Calculated properties

HSE06 (relaxed in HSE06) gives F_i in amorphous InGaZnO4 generated with a cooling rate of 3 K/ps (remark: a learned potential made the glass; not checked against measurements; a lower hop is often missed; one hop doesn't show how mobile it is) a standard deviation across sites of the lowest single-hop activation energy of F, charge -1 of 0.40 eV.
HSE06 on r2SCAN geometries predicts that a Ga atom (neighbours O at 1.83, 1.85 and 1.87 Å; H at 1.61 Å; nearest metal Ga at 3.09 Å; 1.61 Å from the defect) at an O vacancy holding one H (charge 0; as H on metal; the missing O was bonded to 3 Ga; nearest metals Ga at 2.0 Å, Ga at 2.0 Å, Ga at 2.1 Å, Ga at 3.2 Å and Ga at 3.4 Å) in amorphous GaZnO_x (Ga/Zn = 5/1) (remark: a learned potential made the glass; it may ionize in a larger cell; this form is never the stable one in HSE06) has a s-channel spin population in the atom's projector augmented-wave sphere of 0.012 electrons, a p-orbital spin population in the atom's PAW sphere of 0.012 electrons and a nd↑ − nd↓ in the atom's PAW sphere of 0.003 electrons.
r2SCAN on HSE06 geometries gives the (Be_B + V_N) complex in BN (F-43m, cubic) (charge -1, spin 1/2, about Cs symmetry, nucleus: N with 4 B at 1.54 to 1.57 Å, 4.08 Å from the atom with the most spin, mean of 2 alike) a ¹⁴N nuclear quadrupole coupling constant of 0.24 MHz and a Voronoi spin population of the atom of 0.021 electrons.
r2SCAN ΔSCF on r2SCAN+rVV10 geometries predicts that a C atom (in a molecule with no bond to the surface; bonded to 3 H and N; one of 4 alike) of intact adsorbed Zr(NEtMe)4 on α-cristobalite SiO2(101) surface with 4.9 single silanol groups per nm² (coverage 0.61 per nm²) (remark: its lab check passed, but had no case like this; at best metastable, as a reacted form is lower) has a C 1s core-level binding energy (CLBE, from the surface's pre-adsorption vacuum level, aligned to one measured peak) of 290.87 eV.
DD-PBE0 on HSE06 geometries gives the (C_O + La_Hf) complex in monoclinic HfO2 (P21/c, monoclinic) (charge -2, spin 1/2, on the O site with 4 Hf at a mean 2.20 Å, about C1 symmetry, nucleus: Hf with 6 O at 2.05 to 2.34 Å and 1 C at 2.15 Å, 2.15 Å from the atom with the most spin) (remark: the isotropic part lacks core polarization) an A_iso(¹⁷⁷Hf) of -16.4 MHz and a dipolar ¹⁷⁷Hf hyperfine coupling constant T (A∥ = a_iso + 2T) of 1.95 MHz.
RPBE on r2SCAN geometries predicts that W-site Nb in amorphous W64B20N16 (mean over sites) (remark: not checked against measurements; a learned potential made the glass) has an energy of substitution with Nb and W chemical potentials taken from the bulk elements of -0.51 eV.
r2SCAN ΔSCF on HSE06 geometries gives an O atom (bonded to 3 Al at 1.83 to 2.03 Å; 1.4 Å from the defect's centre; 2.4 Å into the amorphous Al2O3 from the interface at the N face (000-1) of Al0.25Ga0.75N) at an O vacancy (charge +2; 1.7 Å into the amorphous Al2O3 from the interface at the N face (000-1) of Al0.25Ga0.75N) in a stack of Al2O3 on Al0.25Ga0.75N(0001) (remark: atoms' shifts narrowly missed their lab check; one small model of the interface; the glass has partly ordered; includes a wider rearrangement of the stack) an O 1s core-electron binding energy shift (ΔCEBE), zeroed at the interior average of the amorphous Al2O3 film without the defect of 1.26 eV.
ωB97X-D3(BJ) predicts that the transition state of the gas-phase silylation ReCl5 + SiH4 → Re(SiH3)Cl4 + HCl (triplet path) has a r_H–Cl (forming bond) of 1.56 Å and a Mayer bond order of the forming H-Cl bond of 0.43.
PBE0-D3(BJ)/SMD//B3LYP-D4 with 12 explicit outer waters predicts that the displacement of 2 H2O from [Ce(SO4)(H2O)7]²⁺(aq) by SO4²⁻(aq) to form [Ce(SO4)2(H2O)5](aq) (ligand, in any protonation state: sulfate) (remark: the same calculation in ωB97M-V/SMD missed its lab check; the method's mean absolute error on like measurements is 3.3 log units) has a binding constant expressed as log10 K at 25 °C of 10.1.
rev-vdW-DF2 with HSE06 band edges gives Bi_In in InAlP2 (P-4m2, tetragonal) (with the pure elements as reservoirs) (remark: not checked against measurements) a defect formation enthalpy with the Fermi energy at midgap of 1.87 eV and a stable charge state q at midgap EF of 0.00 e.
ωB97M-V/SMD//B3LYP-D4 gives the aqueous cleavage of the Si-N bond of Si(NH2)(OH)2-NH2 (a cluster model of silicon nitride) by OH⁻ with N(CH3)4⁺ (3 further explicit waters, etchant at 1 mol/L, its parts already together, associative path) (remark: this method missed its lab check; ωB97M-V's Si-N barriers are far below those from measured etch rates) a contribution of the gas-phase electronic energy to Δ‡G at T = 25 °C of 50.7 kJ/mol, a continuum solvation contribution to the Gibbs energy of activation at 25 °C of 10.2 kJ/mol, a vibrational zero-point term in the activation Gibbs energy at T = 25 °C of -5.6 kJ/mol, a ΔH_therm contribution to ΔG‡(25 °C) of -0.8 kJ/mol and a ΔG‡ − ΔH‡ at 25 °C (entropic term, −TΔS‡) of 0.8 kJ/mol.
B3LYP-D4/C-PCM gives the first intermediate for Si-N bond breaking with aqueous HF2⁻ as the etching species (SiCN represented by the SiF3-NHCH3 cluster) (3 further explicit waters, etchant at 1 mol/L, associative path; at this point: adduct) a Si–N distance to the leaving group of 1.729 Å.
RPBE ΔSCF on r2SCAN+rVV10 geometries predicts that a C atom (in a molecule with no bond to the surface; bonded to 3 H and C; one of 3 alike) of intact adsorbed GaEt3 on Ru(0001) slab with H adatoms in threefold fcc sites at full monolayer coverage (coverage 0.99 per nm²) (remark: its lab check passed, but had no case like this) has a BE(C 1s) relative to the Fermi edge with single-line experimental calibration of 283.94 eV.
r2SCAN ΔSCF predicts that an O atom (neighbours Ga at 1.84 Å (which has 4 O), Ga at 1.84 Å (4 O), In at 2.16 Å (6 O); 3.86 Å from the defect) at an O vacancy (charge 0; the missing O was bonded to 1 In and 2 Ga; nearest metals Ga at 1.4 Å, In at 1.9 Å, Ga at 2.2 Å, In at 3.6 Å and Ga at 3.7 Å) in amorphous InGaO_x (In/Ga = 1/1) (remark: not checked against measurements; a learned potential made the glass) has an O 1s XPS binding energy shift vs. the mean over O atoms in the defect-free film of 0.44 eV.
HSE06 on r2SCAN geometries predicts that a single interstitial Zn atom in a-SrTiO3 (charge 0, mean over cells' lowest sites) (remark: not checked against measurements; a learned potential made the glass) has a formation energy with μ_Zn set to the energy of an isolated Zn atom of 0.66 eV.
ωB97X-D3(BJ) gives the gas-phase reaction MoH2Cp2 + Si(OOH)(OSiH3)3 → MoH(OOSi(OSiH3)3)Cp2 + H2 (second reactant: a molecular model of a hydroperoxide; surface modeled: silica) a length of the new molybdenum–oxygen bond in the first reaction product of 2.03 Å, a Mayer bond order of the new Mo-O bond in the first product of 0.63, a net atomic charge of Mo in the first product by Hirshfeld partitioning of 0.48 e, a d(H–H) of the new bond in the second product of 0.76 Å and a Mayer BO (new H-H bond, product 2) of 1.00.
PBEsol on HSE06 geometries gives the (Sr_Hf + Y_Hf) complex in HfZrO4 (Pc, monoclinic) (polar orthorhombic phase, Hf and Zr in alternate (001) planes, charge 0, spin 1/2, about C1 symmetry, nucleus: O with 2 Zr at 2.07 to 2.08 Å, 1 Y at 2.25 Å and 1 Sr at 2.86 Å, 2.63 Å from the atom with the most spin) (remark: a lower, rearranged state exists) a Fermi contact hyperfine coupling a_iso of ¹⁷O of -9.18 MHz, a ¹⁷O dipolar hyperfine coupling T (A∥ = a_iso + 2T) of -12.2 MHz, a ¹⁷O CQ of 1.18 MHz and a Voronoi spin population of the atom of 0.078 electrons.
r2SCAN+rVV10 gives the reaction SiH2(g) → SiH2* (addition to dangling bonds; the Si atom bridges the two sites) at two neighbouring top atoms (bare C and bare C) on otherwise H-covered diamond(111) (0.88 nm² cell) a transition-state Bader charge of the reacting Si atom of 2.08 e.
BEEF-vdW on rev-vdW-DF2 geometries gives an ordered monolayer of the amine C8H19N (R-NH2 → RNH2*, R = octyl) on unpassivated (110) face of rutile-structured SnO2 (3.11 molecules per nm², 2 per cell) (remark: this kind of calculation missed its lab check; sensitive to the slab's thickness; such changes were mostly too negative) a work function shift relative to the uncoated surface, from the vacuum potential step in the absence of band bending of -2.45 eV.
r2SCAN with half a core hole predicts that an O atom (neighbours Ga at 1.88 Å (which has 5 O), Ga at 1.91 Å (5 O), Ga at 1.95 Å (5 O)) in amorphous InGaO_x (In/Ga = 1/5) (defect-free, quenched sample 2, 1 eV broadening, energy scale calibrated to ZnO's measured peak) (remark: such values missed their lab check; a learned potential made the glass) has an oxygen K-edge XAS onset (0.25 Mb cross-section threshold) of 532.62 eV, an O K-edge XAS intensity-weighted average energy (IWAE, 528–548 eV) of 539.42 eV, an energy of the 1st of 4 peaks in the oxygen K-edge X-ray absorption spectrum of 534.3 eV, an O K-edge photoabsorption peak location (no. 2 of 4) of 536.6 eV, an O K-edge absorption peak energy (3rd of 4 peaks) of 540.7 eV and a photon energy of the 4th of 4 absorption maxima at the oxygen K edge of 544.5 eV.
LAK on r2SCAN geometries predicts that an O atom (neighbours Ga at 1.90 Å (which has 4 O), Zn at 1.97 Å (4 O), Zn at 2.02 Å (4 O), Zn at 2.09 Å (4 O); 1.88 Å from the defect) at an O vacancy (charge +2; the missing O was bonded to 1 Ga and 2 Zn; nearest metals Zn at 1.8 Å, Ga at 2.4 Å, Zn at 2.5 Å, Zn at 2.7 Å and Ga at 2.8 Å) in amorphous 1:3:6 indium-gallium-zinc oxide (remark: such values missed their lab check; a learned potential made the glass; includes a lasting rearrangement of the glass; the sign means little, as η is near 1) has a ¹⁷O quadrupole coupling constant (C_Q) of -2.61 MHz and an electric field gradient asymmetry parameter of 0.90.
CCSD(T)//ωB97X-D3(BJ) predicts that the gas-phase dissociative ionization e⁻ + SiI(NMe2)2 → Si(NMe2)2 + I⁺ + 2 e⁻ (remark: not checked against measurements) has a reaction threshold energy from thermochemistry at 0 K of 11.65 eV.
transition-state theory on r2SCAN+rVV10 predicts that the reaction Si-O + H2 → Si-H + H-O of one molecule with one Si-O bond in amorphous Si4O5N2 (at one 1.63 Å bond picked as typical, with the attacked Si bonded to 2 O and 2 N, and the leaving O to 2 Si at an angle of 152° to the bond) (remark: not checked against measurements; a learned potential made the glass; the highest of 2 saddles; no tunnelling or back reaction) has a log10(A/s⁻¹) at 25 °C (ZPE term included in A) of 8.3, a lg k at 400 °C (rate constant k in s⁻¹, reactant molecule already beside the bond) of -13.0, a log10 per-bond rate (s⁻¹, equilibrated with 1 bar of gas, 400 °C) of -14.8, a log10(A/s⁻¹) at 400 °C (ZPE term included in A) of 8.6, a lg k at 900 °C (rate constant k in s⁻¹, reactant molecule already beside the bond) of -3.9 and a log10 per-bond rate (s⁻¹, equilibrated with 1 bar of gas, 900 °C) of -5.8.
HSE06 predicts that Mo_Sb in stibnite Sb2S3 (on the 4c site with 5 S neighbours at a mean 2.70 Å) (remark: less sure for a partly filled d or f shell; the carriers may be the host's own) has an E(−2/0) - E_VBM of 1.53 eV and an E_CBM - E(−2/0) of 0.31 eV.
HSE06 on r2SCAN+rVV10 geometries predicts that monoclinic (P21/c) Hf0.5Zr0.5O2 with N on 1.56% of the anion sites and F on 1.56% of the anion sites (stress-free, one quasi-random Hf16Zr16O62NF cell) (remark: not checked against measurements) has a theoretical electronic band gap (counting any defect levels) of 5.06 eV.
HSE06 predicts that the (Si_La + H_i) complex in hexagonal La2O3 (P-3m1, trigonal) (charge +1, spin 1/2, about C1 symmetry, nucleus: La with 7 O at 2.40 to 2.85 Å, 3.84 Å from the atom with the most spin) (remark: hardly checked against measurements for such a metal; this charge is never the stable one; probably depends on the cell's size; the orbital term is left out, and may be large; the isotropic part lacks core polarization) has an A_iso(¹³⁹La) of 38.4 MHz and an anisotropic HF constant b of ¹³⁹La (defined by A∥ = a + 2b) of 10.9 MHz.
r²SCAN gives an O atom (bonded to 2 In, 1 Ga and 1 Zn; 2.62 Å from the defect) at an O vacancy with one H 2.2 Å away (charge -1; as H on metal; the missing O was bonded to 1 In and 2 Ga; the metals nearest to the vacant site are Ga at 1.0 Å, Ga at 1.8 Å, In at 2.7 Å, In at 3.0 Å and Zn at 3.4 Å) in amorphous In-Ga-Zn oxide (In:Ga:Zn = 2:1:1) (remark: such values missed their lab check; a learned potential made the glass; metals trap two of the electrons, and in HSE06 such forms are almost never as stable as charge +1; the sign means little, as η is near 1) a ¹⁷O quadrupole coupling constant (C_Q) of 2.57 MHz and an electric field gradient asymmetry parameter of 0.92.
r2SCAN on HSE06 geometries predicts that the (N_As + S_As) complex in GaAs (charge 0, spin 1/2, about Cs symmetry, nucleus: Ga with 1 N at 2.05 Å and 3 As at 2.48 to 2.51 Å, 3.38 Å from the atom with the most spin) (remark: this charge is never the stable one; probably depends on the cell's size; the isotropic part lacks core polarization; in a test radical the isotropic part was over 25% off the all-electron value) has an isotropic hyperfine parameter a(⁶⁹Ga) of 319 MHz and a b(⁶⁹Ga) (axial hf term, A∥ = a + 2b) of 5.85 MHz.
r²SCAN gives Pd on Zn's site in zinc-blende ZnSe (F-43m) a nearest-neighbor Pd-Se distance (charge state 0) of 2.50 Å, a displacement of Pd from the lattice site in charge state 0 of 0.19 Å, a nearest-neighbor Pd-Se distance (charge state -1) of 2.51 Å and a displacement of Pd from the lattice site in charge state -1 of 0.05 Å.
PW6B95-D3(BJ)//ωB97X-D3(BJ) gives the metathesis reaction NbH3F2 + SiH4 → NbH4F + SiH3F in the gas phase (remark: not checked against measurements) a ΔH_rxn at 298 K of 107.3 kJ/mol.
B3LYP-D4/C-PCM with no outer waters predicts that [Mn(C6H5O7)(OH)(H2O)4]2- (solvent: water) (distorted octahedral, sextet, ligand bound by 1 carboxyl O, protonated at alcohol O; ligand, in any protonation state: citrate) has a highest normal-mode frequency (harmonic) of 3818 1/cm.
HSE06-D3(BJ)//r2SCAN+rVV10 with a CCSD(T) cluster correction predicts that the etch step (*Si)3SiBr + H2O(g) → (*Si)2SiBr(OH) + *SiH (H2O breaking the Si-Si back bond) on Si(111), with one Br on each top Si atom (1.15 nm² cell) (remark: not checked against measurements) has a ΔE_ads prior to reaction (< 0 when bound) of -0.13 eV.